aqueous cleavage of the Ga-O bond of Ga(OH)2(H2O)-OIn(OH)2(H2O) (a cluster model of an oxide of In, Ga, Zn or Sn, such as IGZO or ITO) by HF with H3O⁺, explicit solvation by 3 extra waters, 1 molar etchant in preassociated form, bond from metal to entering group formed first by LC-ωPBE-D3(BJ)/SMD//B3LYP-D4 (remark: this method missed its lab check; the metal has fewer neighbors than in many solids, so may react far more easily than its film; the metal may hold too few waters; ωB97M-V's barriers on metals are below measured ones; forms with a further bridge, which can be much lower, were left out) -> Gibbs energy barrier at 25 °C (largest rise from the reactants or any minimum reached first) 32.5 kJ/mol, log10 of the Eyring rate per bond in s⁻¹ (25 °C, 1 mol/L of preassociated etchant) 7.1
aqueous Hf(OH)F₂-OHf(OH)₃ + HCl reaction (Hf–O cleavage, HfO₂ cluster model), explicit solvation by 3 extra waters, 1 molar etchant in preassociated form, bond from metal to entering group formed first by r²SCAN-D4/SMD//B3LYP-D4 (remark: this method missed its lab check; the metal has fewer neighbors than in many solids, so may react far more easily than its film; the metal may hold too few waters; ωB97M-V's barriers on metals are below measured ones; forms with a further bridge, which can be much lower, were left out) -> Gibbs energy barrier at 25 °C (largest rise from the reactants or any minimum reached first) 61.9 kJ/mol, log10 of the Eyring rate per bond in s⁻¹ (25 °C, 1 mol/L of preassociated etchant) 2.0
the aqueous cleavage of the Si-N bond of SiF3-NHSi(NH2)3 (a cluster model of silicon nitride) by HF with H3O⁺, 3 further explicit waters, etchant at 1 mol/L, its parts already together, associative path by ωB97M-V/C-PCM//B3LYP-D4 (remark: this method missed its lab check; ωB97M-V's Si-N barriers are far below those from measured etch rates) -> Gibbs energy barrier at 25 °C (largest rise from the reactants or any minimum reached first) 45.1 kJ/mol, log10 of the Eyring rate per bond in s⁻¹ (25 °C, 1 mol/L of preassociated etchant) 4.9
the aqueous cleavage of the Si-O bond of Si(OSiH3)(OH)2-OH (a cluster model of SiO2) by HF with HCl, 3 further explicit waters, etchant at 1 mol/L, its parts already together, an alternative to the lowest path found, associative path by LC-ωPBE-D3(BJ)/SMD//B3LYP-D4 (remark: this method missed its lab check) -> Gibbs energy barrier at 25 °C (largest rise from the reactants or any minimum reached first) 60.6 kJ/mol
attack of HF₂⁻(aq) that breaks the Zr–O bond of Zr(OSiH₃)₂(OH)-OSiH₃ (a cluster representing zirconium silicate), +3 explicit H₂O, c(etchant) = 1 mol/L, metal first coordinates the entering group, alternative to the most favorable path found by PBE0-D3(BJ)/SMD//B3LYP-D4 (remark: this method missed its lab check; the metal has fewer neighbors than in many solids, so may react far more easily than its film; the metal may hold too few waters; ωB97M-V's barriers on metals are below measured ones; forms with a further bridge, which can be much lower, were left out) -> Gibbs energy barrier at 25 °C (largest rise from the reactants or any minimum reached first) 81.8 kJ/mol
cleavage of the Si-H bond of Si(OSiH₃)₂(SiH₃)-H by H2O with H₃PO₄ assistance in water (model of the native oxide of Si), 1 M etchant, 3 more waters treated explicitly, associative channel by ωB97M-V/C-PCM//B3LYP-D4 (remark: this method missed its lab check) -> Gibbs energy barrier at 25 °C (largest rise from the reactants or any minimum reached first) 106.8 kJ/mol, log10 of the Eyring rate per bond in s⁻¹ (25 °C, 1 mol/L of etchant) -5.9
reaction Si(OH)₃-OH + F⁻ (Si–O cleavage, aq), 6 extra explicit H2O, [etchant] = 1 M, associative alternative to the lowest pathway found by ωB97M-V/C-PCM//B3LYP-D4 (remark: this method missed its lab check) -> Gibbs energy barrier at 25 °C (largest rise from the reactants or any minimum reached first) 65.3 kJ/mol
aqueous oxidation of the Si-B bond of Si(OH)3-BH3⁻ (a cluster model of boron-doped silicon) by HO2⁻, 3 additional explicit water molecules, 1 M etchant, single-step oxidation by r²SCAN-D4/SMD//B3LYP-D4 (remark: this method missed its lab check; continuum solvation is poor at so high a charge) -> Gibbs energy barrier at 25 °C (largest rise from the reactants or any minimum reached first) 37.5 kJ/mol, log10 of the Eyring rate per bond in s⁻¹ (25 °C, 1 mol/L of etchant) 6.2